Compound, Space group, System, Method, Remark, Isotropic ²⁷Al hyperfine coupling a [MHz], Axial ²⁷Al hyperfine coupling b (A∥ = a + 2b) [MHz]
wurtzite AlN, P63mc, "Pd incorporated on the Al sublattice, charge +1, spin 1, about C3v symmetry, nucleus: Al with 4 N at 1.87 to 1.91 Å, 3.02 Å from the atom with the most spin, mean of 3 alike", PBEsol on HSE06 geometries, the isotropic part lacks core polarization, -3.87, 0.33
alpha-Al2O3, -, "pair made of F incorporated on the O sublattice and Zr incorporated on the Al sublattice, charge +1, spin 1/2, about C1 symmetry, nucleus: Al with 5 O at 1.76 to 2.00 Å, 2.9 Å from the atom with the most spin", PBEsol on HSE06 geometries, the isotropic part lacks core polarization, 33.7, 5.20